Simulation summary

compound, symmetry, method, formation enthalpy [eV/atom]
MgCuAl, Imma, AM05, -0.17